Calculated properties

rSCAN run on monoclinic ordered In₀.₂Al₀.₈P₀.₅Sb₀.₄As₀.₁ (Cm, #8) (remark: doubtful: it includes the strain energy of another functional's geometry) finished: mixing energy relative to In₂Al₈P₅Sb₅ and In₂Al₈P₅As₅ in the Cm structure = 7.224 meV per atom